DFT results

formula	space group	case	theory	remark	formation energy [eV]
tetragonal AlAu2CaGa	P4/nmm	neutral missing Al atom (V_{Al}), 30-atom supercell, referenced to the pure elements	r²SCAN+D3(BJ)	-	1.88
tetragonal Al4Co	I4/mmm	neutral missing Al atom (V_{Al}) (13-fold site), Co-rich environment, 25 atoms per supercell	AM05	doubtful: it includes the strain energy of another functional's geometry	2.04
Ta3Nb5As3P5	Cm	neutral P-on-As antisite (site 2 of 3), 32-atom cell, from the pure elements	N12	doubtful: it includes the strain energy of another functional's geometry	-0.56
rhombohedral Ge3SbTe4Y8	R-3m	neutral N interstitial (N_{i}), 32-atom supercell, referenced to the pure elements	r²SCAN+SOC	doubtful: it includes the strain energy of another functional's geometry	-0.44
monoclinic AlAs2Ga5Sb4	Cm	neutral missing Sb atom (V_{Sb}) (site 4 of 4), 36-atom supercell, referenced to the pure elements	PBEsol	doubtful	2.22
trigonal BaMoO6Sb	P312	neutral Ba self-interstitial (Ba_{i}), 27-atom supercell, referenced to the pure elements	SCAN+rVV10	doubtful: it includes the strain energy of another functional's geometry	1.49
MgZr3N	Pmmm	neutral O interstitial, 30-atom cell, from the pure elements	MACE-MPA-0 (machine-learned potential)	-	-5.32
θ-Al2O3	-	neutral missing O atom (V_{O}) (site 1 of 3), O-rich environment, 30 atoms per supercell	PBEsol	-	6.26
Y4SiSeS2	P2/m	neutral S vacancy (site 1 of 2), 32-atom cell, from the pure elements	PET-MAD-S 1.6 (machine-learned potential)	-	4.83
tetragonal Ca2IrSn8	P4/mmm	neutral Ca-on-Sn antisite defect (Ca_{Sn}) (site 3 of 3), 33-atom supercell, referenced to the pure elements	PBEsol	-	-0.70
orthorhombic Al3Pd	Pnma	neutral missing Al atom (V_{Al}) (site 2 of 2), Pd-rich environment, 32 atoms per supercell	PBEsol	doubtful	0.76
monoclinic Se10Sn3Zr2	C2/m	neutral Zr self-interstitial (Zr_{i}), 30-atom supercell, referenced to the pure elements	SG4	doubtful: it includes the strain energy of another functional's geometry	-2.81